{"compound": "ordered Ta₀.₈Nb₀.₂C (100) surface", "space_group": "C2/m", "system": "4.6 Å thick film", "method": "r2SCAN meta-GGA", "work function φ [eV]": 4.51}
{"compound": "WGeSi (100) surface", "space_group": "I4mm", "system": "6.5 Å thick film", "method": "r2SCAN+SOC", "work function φ [eV]": 4.95}
{"compound": "FeCoNi2", "space_group": "Pmmm", "system": "(110) surface, 8.0 Å film", "method": "PW91", "work function φ [eV]": 4.88}
{"compound": "rock-salt titanium(III) nitride (110) surface", "system": "8.9 Å thick film", "experiment": "TiN (Fm-3m): work function = 4.7 eV", "method": "r2SCAN meta-GGA", "work function φ [eV]": 2.90}
{"compound": "MnP-type nickel monosilicide (100) surface", "system": "5.1 Å thick film", "experiment": "NiSi (Pnma): work function = 4.82 eV", "method": "DFT (PBE)", "work function φ [eV]": 4.89}
{"compound": "D022 titanium trialuminide (100) surface", "system": "9.5 Å thick film", "method": "DFT (PBE)", "work function φ [eV]": 4.34}
{"compound": "TaW₂ (101̄0) surface", "space_group": "P3̄m1", "system": "11.8 Å thick film", "method": "DFT (PBEsol)", "work function φ [eV]": 4.26}
{"compound": "Nb₃SnS₈", "system": "isolated sheet", "method": "r2SCAN meta-GGA", "work function φ [eV]": 5.55}
{"compound": "TaSi2", "system": "(001) film, about 8 Å thick", "method": "MS2", "work function φ [eV]": 4.15}
{"compound": "tungsten mononitride", "system": "(101̄0)-cut slab, thickness of about 8 Å, with substitution of the outermost W by Ga", "method": "DFT (PBEsol)", "remark": "doubtful", "work function φ [eV]": 5.92}
{"compound": "Hf2ZrCN2", "space_group": "I4/mmm", "system": "(001) surface, 13.9 Å film", "method": "PBE+rVV10L", "work function φ [eV]": 2.63}
{"compound": "WP", "system": "(100) film, about 11 Å thick, with N for the outermost P", "method": "DFT-LDA", "work function φ [eV]": 5.05}